Computed values

tetragonal FePdSi [P4/nmm] by r²SCAN -> total magnetic moment per atom 0.6 Bohr magnetons per atom
Sc2CoSi2 [C2/m] by r²SCAN -> total magnetic moment per atom 0.1 Bohr magnetons per atom
CaNpTcO6 [P-31c] by r²SCAN -> total magnetic moment per atom 0.4 Bohr magnetons per atom
Co5(TeO3)4Cl2 [C2/c] by r2SCAN+U+rVV10 -> total magnetic moment per atom 0.0 Bohr magnetons per atom